Calculated properties

Formula & Space group & Case & Method & Remark & Result & lab value \\
\hline
AlCu & C2/m & (001) surface, 4.3 Å film & DFT (PBE) & - & work function 4.52 eV & - \\
GeSi$_{2}$N$_{4}$ & P2$_{1}$/m, No. 11 & - & DFT (PBEsol) & - & theoretical band gap 3.75 eV & - \\
BN & F-43m & (110) surface, 3.8 Å film & HSE06@PBE & - & theoretical band gap 1.93 eV & bulk BN (zincblende, F-43m): band gap 6.2 eV (298 K) \\
Si$_{4}$CGe$_{3}$ & Amm2, No. 38 & neutral F at an interstitial site (F$_{i}$), supercell size: 32 atoms, reference: pure elements & DFT (PBEsol) & - & formation energy -3.47 eV & - \\
(11-20)-oriented BeMgO$_{2}$ surface & P3m1, No. 156 & 9.1 Å thin film & DFT (PBE) & - & electron affinity 1.88 eV & - \\
NaBaBi & P31m, No. 157 & neutral Bi vacancy (V$_{Bi}$) (next to 6 Ba and 3 Na), cell size N$_{atoms}$ = 27 & HSEsol & doubtful: the step to a band edge, which was taken from another method's bands, may not hold here & theoretical widest gap near the Fermi level 0.380 eV; theoretical gap between filled and empty levels 0.000 eV & - \\
(001)-oriented orthorhombic CoP surface & - & 10.9 Å thin film & revPBE & - & density of states within about 0.2 eV of the Fermi level 0.394 states/eV per atom & - \\
AlOCl & Pmmn & sheet, 1 layer & HSE06@PBE & - & theoretical band gap 7.50 eV & - \\
Zr$_{2}$MoWO$_{10}$ & Cm, No. 8 & N at the O position (N$_{O}$) (site 7 of 8), 10% N doping & DFT (PBEsol) & - & lattice constant a 7.733 Å; lattice constant b 7.583 Å; lattice constant c 7.191 Å; mean distance from the doped site to its nearest neighbour 1.821 Å; change in volume per atom 1.407 % & - \\
Sn$_{2}$GeSi & R3m, No. 160 & Bi at the Sn position (Bi$_{Sn}$) (next to 1 Ge and 3 Si), sublattice concentration 1/14 & optB88-vdW & doubtful: it includes the strain energy of another functional's geometry & substitution energy 0.59 eV & - \\
gamma-GaSe & R3m & sheet, 2 layers & vdW-DF-cx & - & electron affinity 3.71 eV & GaSe (phase not stated): electron affinity 3.35 eV \\
In$_{4}$AlAs$_{5}$ & I-4m2, No. 119 & - & DFT (PBEsol) & - & volume 27.1 Å³ per atom & - \\
1T-TaS$_{2}$ & - & - & WC & - & density of states within about 0.2 eV of the Fermi level 0.469 states/eV per atom; mean Fermi velocity 5.566 10⁵ m/s & - \\
(110)-oriented L10 CoPt surface & P4/mmm, No. 123 & 7.5 Å thin film & DFT (PBE) & - & density of states within about 0.2 eV of the Fermi level 1.444 states/eV per atom; largest spin moment on one atom 2.024 μB & - \\
S phase (MgCuAl$_{2}$) & - & neutral native Al interstitial (Al$_{i}$), supercell size: 32 atoms, reference: pure elements & r2SCAN meta-GGA & - & formation energy 2.03 eV & - \\
Bi$_{2}$Te$_{3}$ & R-3m, No. 166 & freestanding sheet, 2-layer-thick film & PBE+D3(BJ) & - & mean distance to the nearest neighbour 3.096 Å; height between the outermost atoms 17.68 Å; mean spacing of the layers 10.13 Å & - \\